We ran DFT (r2SCAN) on SrCa$_{2}$Al$_{4}$ (space group No. 71) and found that its ε$_{2}$ at 0.5 eV excluding the intraband (Drude) term is 20, its ε$_{2}$ at 0.75 eV excluding the intraband (Drude) term is 14, its ε$_{2}$ at 1 eV excluding the intraband (Drude) term is 16, its ε$_{2}$ at 1.25 eV excluding the intraband (Drude) term is 18, its ε$_{2}$ at 1.5 eV excluding the intraband (Drude) term is 21 and its ε$_{2}$ at 2 eV excluding the intraband (Drude) term is 17.
We ran DFT (r2SCAN) on Sr2RhIr (space group Amm2) and found that its ε$_{2}$ at 3 eV excluding the intraband (Drude) term is 10 and its ε$_{2}$ at 5 eV excluding the intraband (Drude) term is 6.1.
We ran DFT (r2SCAN) on Sr$_{3}$Pt$_{2}$ (space group No. 148) and found that its ε$_{2}$ at 0.5 eV excluding the intraband (Drude) term is 46, its ε$_{2}$ at 0.75 eV excluding the intraband (Drude) term is 35, its ε$_{2}$ at 1 eV excluding the intraband (Drude) term is 27, its ε$_{2}$ at 1.25 eV excluding the intraband (Drude) term is 17, its ε$_{2}$ at 1.5 eV excluding the intraband (Drude) term is 14 and its ε$_{2}$ at 2 eV excluding the intraband (Drude) term is 9.8.
When TaPt$_{6}$Ag (space group No. 123) is calculated with DFT (r2SCAN), the ε$_{2}$ at 0.5 eV excluding the intraband (Drude) term is 30, the ε$_{2}$ at 0.75 eV excluding the intraband (Drude) term is 40, the ε$_{2}$ at 1 eV excluding the intraband (Drude) term is 39, the ε$_{2}$ at 1.25 eV excluding the intraband (Drude) term is 39, the ε$_{2}$ at 1.5 eV excluding the intraband (Drude) term is 36 and the ε$_{2}$ at 2 eV excluding the intraband (Drude) term is 40.
We ran DFT (r2SCAN) on palladium zinc boride (Pd₃ZnB) (space group #65) and found that its ε$_{2}$ at 3 eV excluding the intraband (Drude) term is 11 and its ε$_{2}$ at 5 eV excluding the intraband (Drude) term is 6.7.
We ran r²SCAN+rVV10 on Y$_{5}$BiTe$_{4}$ (space group No. 139) and found that its ε$_{2}$ at 3 eV excluding the intraband (Drude) term is 5.1 and its ε$_{2}$ at 5 eV excluding the intraband (Drude) term is 8.8.
When L12 ErAl$_{3}$ is calculated with DFT (r2SCAN), the ε$_{2}$ at 3 eV excluding the intraband (Drude) term is 22 and the ε$_{2}$ at 5 eV excluding the intraband (Drude) term is 8.0.
We ran r²SCAN+rVV10 on Ni$_{2}$CoSe$_{6}$ (space group No. 12) and found that its ε$_{2}$ at 3 eV excluding the intraband (Drude) term is 9.4 and its ε$_{2}$ at 5 eV excluding the intraband (Drude) term is 4.8.
When Mg2Pt5ZnSi2 (space group P4/mbm) is calculated with DFT (r2SCAN), the ε$_{2}$ at 0.5 eV excluding the intraband (Drude) term is 67, the ε$_{2}$ at 0.75 eV excluding the intraband (Drude) term is 39, the ε$_{2}$ at 1 eV excluding the intraband (Drude) term is 36, the ε$_{2}$ at 1.25 eV excluding the intraband (Drude) term is 25, the ε$_{2}$ at 1.5 eV excluding the intraband (Drude) term is 18 and the ε$_{2}$ at 2 eV excluding the intraband (Drude) term is 16.
When Mg$_{4}$Cu$_{2}$In$_{3}$ (space group No. 12) is calculated with DFT (r2SCAN), the ε$_{2}$ at 0.5 eV excluding the intraband (Drude) term is 86, the ε$_{2}$ at 0.75 eV excluding the intraband (Drude) term is 66, the ε$_{2}$ at 1 eV excluding the intraband (Drude) term is 47, the ε$_{2}$ at 1.25 eV excluding the intraband (Drude) term is 34, the ε$_{2}$ at 1.5 eV excluding the intraband (Drude) term is 29 and the ε$_{2}$ at 2 eV excluding the intraband (Drude) term is 27.
When Au$_{5}$Ga (space group No. 65) is calculated with DFT (r2SCAN), the ε$_{2}$ at 3 eV excluding the intraband (Drude) term is 9.0 and the ε$_{2}$ at 5 eV excluding the intraband (Drude) term is 5.2.
We ran DFT (r2SCAN) on Sr3Rh7Ga2 (space group R-3m) and found that its ε$_{2}$ at 3 eV excluding the intraband (Drude) term is 9.2 and its ε$_{2}$ at 5 eV excluding the intraband (Drude) term is 5.8.
We ran DFT (r2SCAN) on CsCl-type ZrPt and found that its ε$_{2}$ at 0.5 eV excluding the intraband (Drude) term is 45, its ε$_{2}$ at 0.75 eV excluding the intraband (Drude) term is 38, its ε$_{2}$ at 1 eV excluding the intraband (Drude) term is 29, its ε$_{2}$ at 1.25 eV excluding the intraband (Drude) term is 20, its ε$_{2}$ at 1.5 eV excluding the intraband (Drude) term is 14 and its ε$_{2}$ at 2 eV excluding the intraband (Drude) term is 8.0.
When CuGa (space group No. 191) is calculated with DFT (r2SCAN), the ε$_{2}$ at 0.5 eV excluding the intraband (Drude) term is 50, the ε$_{2}$ at 0.75 eV excluding the intraband (Drude) term is 42, the ε$_{2}$ at 1 eV excluding the intraband (Drude) term is 50, the ε$_{2}$ at 1.25 eV excluding the intraband (Drude) term is 38, the ε$_{2}$ at 1.5 eV excluding the intraband (Drude) term is 28 and the ε$_{2}$ at 2 eV excluding the intraband (Drude) term is 24.
When YbZn13 (space group Fm-3c) is calculated with DFT (r2SCAN), the ε$_{2}$ at 0.5 eV excluding the intraband (Drude) term is 72, the ε$_{2}$ at 0.75 eV excluding the intraband (Drude) term is 39, the ε$_{2}$ at 1 eV excluding the intraband (Drude) term is 52, the ε$_{2}$ at 1.25 eV excluding the intraband (Drude) term is 63, the ε$_{2}$ at 1.5 eV excluding the intraband (Drude) term is 54 and the ε$_{2}$ at 2 eV excluding the intraband (Drude) term is 45.
When LaPtSi (space group P-6m2) is calculated with DFT (r2SCAN), the ε$_{2}$ at 0.5 eV excluding the intraband (Drude) term is 6.5, the ε$_{2}$ at 0.75 eV excluding the intraband (Drude) term is 38, the ε$_{2}$ at 1 eV excluding the intraband (Drude) term is 59, the ε$_{2}$ at 1.25 eV excluding the intraband (Drude) term is 21, the ε$_{2}$ at 1.5 eV excluding the intraband (Drude) term is 16 and the ε$_{2}$ at 2 eV excluding the intraband (Drude) term is 14.
We ran DFT (r2SCAN) on CaYGa$_{3}$ (space group No. 63) and found that its ε$_{2}$ at 3 eV excluding the intraband (Drude) term is 10 and its ε$_{2}$ at 5 eV excluding the intraband (Drude) term is 8.3.
We ran DFT (r2SCAN) on CrSb2F (space group I4/mmm) and found that its ε$_{2}$ at 3 eV excluding the intraband (Drude) term is 15 and its ε$_{2}$ at 5 eV excluding the intraband (Drude) term is 5.9.
When NbRuGe (space group No. 62) is calculated with DFT (r2SCAN), the ε$_{2}$ at 0.5 eV excluding the intraband (Drude) term is 24, the ε$_{2}$ at 0.75 eV excluding the intraband (Drude) term is 33, the ε$_{2}$ at 1 eV excluding the intraband (Drude) term is 44, the ε$_{2}$ at 1.25 eV excluding the intraband (Drude) term is 44, the ε$_{2}$ at 1.5 eV excluding the intraband (Drude) term is 31 and the ε$_{2}$ at 2 eV excluding the intraband (Drude) term is 27.
We ran DFT (r2SCAN) on CoNiP (space group No. 129) and found that its ε$_{2}$ at 3 eV excluding the intraband (Drude) term is 13 and its ε$_{2}$ at 5 eV excluding the intraband (Drude) term is 8.5.
When SrIrAl$_{2}$ (space group No. 160) is calculated with DFT (r2SCAN), the ε$_{2}$ at 0.5 eV excluding the intraband (Drude) term is 13, the ε$_{2}$ at 0.75 eV excluding the intraband (Drude) term is 34, the ε$_{2}$ at 1 eV excluding the intraband (Drude) term is 29, the ε$_{2}$ at 1.25 eV excluding the intraband (Drude) term is 30, the ε$_{2}$ at 1.5 eV excluding the intraband (Drude) term is 20 and the ε$_{2}$ at 2 eV excluding the intraband (Drude) term is 10.
We ran DFT (r2SCAN) on Sc$_{2}$Ni$_{5}$GaB$_{2}$ (space group No. 127) and found that its ε$_{2}$ at 0.5 eV excluding the intraband (Drude) term is 84, its ε$_{2}$ at 0.75 eV excluding the intraband (Drude) term is 36, its ε$_{2}$ at 1 eV excluding the intraband (Drude) term is 23, its ε$_{2}$ at 1.25 eV excluding the intraband (Drude) term is 15, its ε$_{2}$ at 1.5 eV excluding the intraband (Drude) term is 16 and its ε$_{2}$ at 2 eV excluding the intraband (Drude) term is 13.
When Ti8Rh3Pd (space group P4/mmm) is calculated with DFT (r2SCAN), the ε$_{2}$ at 3 eV excluding the intraband (Drude) term is 14 and the ε$_{2}$ at 5 eV excluding the intraband (Drude) term is 10.
We ran DFT (r2SCAN) on Mg2CuAu4Sn (space group R-3m) and found that its ε$_{2}$ at 0.5 eV excluding the intraband (Drude) term is 70, its ε$_{2}$ at 0.75 eV excluding the intraband (Drude) term is 55, its ε$_{2}$ at 1 eV excluding the intraband (Drude) term is 40, its ε$_{2}$ at 1.25 eV excluding the intraband (Drude) term is 33, its ε$_{2}$ at 1.5 eV excluding the intraband (Drude) term is 29 and its ε$_{2}$ at 2 eV excluding the intraband (Drude) term is 22.
We ran DFT (r2SCAN) on Pd$_{2}$Pt$_{8}$In (space group No. 12) and found that its ε$_{2}$ at 3 eV excluding the intraband (Drude) term is 11 and its ε$_{2}$ at 5 eV excluding the intraband (Drude) term is 4.6.
We ran DFT (r2SCAN) on W2RhPt2 (space group C2/m) and found that its ε$_{2}$ at 3 eV excluding the intraband (Drude) term is 23 and its ε$_{2}$ at 5 eV excluding the intraband (Drude) term is 11.
We ran DFT (r2SCAN) on RhPdGe2 (space group Pmc21) and found that its ε$_{2}$ at 3 eV excluding the intraband (Drude) term is 16 and its ε$_{2}$ at 5 eV excluding the intraband (Drude) term is 12.
We ran r²SCAN+rVV10 on NaEu$_{2}$Se$_{3}$ (space group No. 71) and found that its ε$_{2}$ at 0.5 eV excluding the intraband (Drude) term is 3.4, its ε$_{2}$ at 0.75 eV excluding the intraband (Drude) term is 1.1, its ε$_{2}$ at 1 eV excluding the intraband (Drude) term is 0.22, its ε$_{2}$ at 1.25 eV excluding the intraband (Drude) term is 0.21, its ε$_{2}$ at 1.5 eV excluding the intraband (Drude) term is 1.8 and its ε$_{2}$ at 2 eV excluding the intraband (Drude) term is 1.7.
We ran DFT (r2SCAN) on VNi$_{2}$Pt (space group No. 119) and found that its ε$_{2}$ at 0.5 eV excluding the intraband (Drude) term is 39, its ε$_{2}$ at 0.75 eV excluding the intraband (Drude) term is 47, its ε$_{2}$ at 1 eV excluding the intraband (Drude) term is 43, its ε$_{2}$ at 1.25 eV excluding the intraband (Drude) term is 46, its ε$_{2}$ at 1.5 eV excluding the intraband (Drude) term is 44 and its ε$_{2}$ at 2 eV excluding the intraband (Drude) term is 52.
We ran DFT (r2SCAN) on Zr$_{5}$Ir$_{2}$ (space group No. 15) and found that its ε$_{2}$ at 3 eV excluding the intraband (Drude) term is 14 and its ε$_{2}$ at 5 eV excluding the intraband (Drude) term is 11.
We ran DFT (r2SCAN) on Pt and found that its ε$_{2}$ at 0.5 eV excluding the intraband (Drude) term is 99, its ε$_{2}$ at 0.75 eV excluding the intraband (Drude) term is 66, its ε$_{2}$ at 1 eV excluding the intraband (Drude) term is 48, its ε$_{2}$ at 1.25 eV excluding the intraband (Drude) term is 38, its ε$_{2}$ at 1.5 eV excluding the intraband (Drude) term is 30 and its ε$_{2}$ at 2 eV excluding the intraband (Drude) term is 20.
We ran DFT (r2SCAN) on Sr$_{3}$AuZn (space group No. 59) and found that its ε$_{2}$ at 3 eV excluding the intraband (Drude) term is 3.6 and its ε$_{2}$ at 5 eV excluding the intraband (Drude) term is 2.9.